Simulation summary

When a Ni₅B₂(1 0 0) slab in C2/c, No. 15 (spin-restricted) is calculated with r2SCAN, the surface energy is 2.76 J/m^2.
When a Sn₃Sr₄O₁₀(1 0 1) slab in I4/mmm, No. 139 is calculated with r2SCAN (remark: perhaps lowered by a distortion), the surface energy is 1.16 J/m^2.
When a TiIn₈Sc₇Se₁₆(1 2 -1) slab in C2/m, No. 12 is calculated with r2SCAN, the surface energy is 0.35 J/m^2.
We ran r2SCAN on a Pt₅SiSb(1 1 3) slab in P4/mmm, No. 123 and found that its surface energy is 1.32 J/m^2.
We ran r2SCAN on an Al₃Ag₂Ba(21-30) slab in P6/mmm, No. 191 and found that its surface energy is 0.84 J/m^2.
When a BiIn₂Sb(0 0 1) slab in I-42d, No. 122 is calculated with r2SCAN+rVV10, the surface energy is 0.57 J/m^2.
When a BiIn₄Te₂(1 1 1) slab in I4₁/amd, No. 141 is calculated with r2SCAN+rVV10, the surface energy is 0.37 J/m^2.
We ran r2SCAN+rVV10 on a HfAsSe(0 1 1) slab in Immm, No. 71 and found that its surface energy is 0.74 J/m^2.
We ran r2SCAN+rVV10 on the (11-20) surface of Co2Ga2Ge in P-3m1 (no spin) and found that its surface energy is 1.73 J/m^2.
When a Ca₃NBr₃(1 0 0) slab in P2₁/m, No. 11 is calculated with r2SCAN, the surface energy is 0.21 J/m^2.
When a ruthenium metal(10-10) slab is calculated with r2SCAN, the surface energy is 3.19 J/m^2.
We ran r2SCAN on a MgAs₂O₄(1 0 0) slab in P4₂/mbc, No. 135 and found that its surface energy is 0.47 J/m^2.
When a NiZr₂Sc(0 1 0) slab in Cmcm, No. 63 (spin-restricted) is calculated with r2SCAN, the surface energy is 1.47 J/m^2.
When the (10-1) surface of Lu11Y12ZrO26(O2)11 in P1 is calculated with r2SCAN (remark: may be polar), the surface energy is 1.24 J/m^2.
We ran r2SCAN+rVV10 on a Zn₂Si₂SbAs₃(0 0 1) slab in C2, No. 5 (a different cut) (remark: may be polar) and found that its surface energy is 1.00 J/m^2.
We ran PBEsol on the (102) surface of AgCu7P8N16 in I-4 (remark: may be polar) and found that its surface energy is 1.54 J/m^2.
When a Ni₃Zr₂Si₄(1 0 1) slab in Cmce, No. 64 (spin-restricted) is calculated with r2SCAN, the surface energy is 1.80 J/m^2.
When the (112) surface of TaNiP in Pnma (no spin) is calculated with r2SCAN, the surface energy is 1.74 J/m^2.
When the (131) surface of Sc2MgIr3 in Cmmm is calculated with r2SCAN, the surface energy is 2.12 J/m^2.
When a ZnAg₂SiSe₄(0 1 1) slab in Pc, No. 7 is calculated with r2SCAN+rVV10, the surface energy is 0.36 J/m^2.
We ran r2SCAN on a Ni₃Nb₃C(1 1 1) slab in Fd-3m, No. 227 and found that its surface energy is 2.26 J/m^2.
We ran r2SCAN+D4 on a TiTeSe(0001) slab in P3m1, No. 156 and found that its surface energy is 0.14 J/m^2.
We ran r2SCAN on the (021) surface of V8N in C2/m and found that its surface energy is 2.93 J/m^2.
When an InZr(2 1 1) slab in P4/mmm, No. 123 is calculated with r2SCAN, the surface energy is 1.47 J/m^2.